Simulation summary

compound  symmetry  case  method  result
YPd4Si2  Pnma, No. 62  (210) slab  r2SCAN  E_vac − E_F 3.6 eV
Ni32B23P  Pm, No. 6  treated as non-magnetic  r2SCAN  ρ_calc 7.69 g/cm3; atomisation energy per atom 5.55 eV atom⁻¹; DOS at E_F 0.402 per eV per atom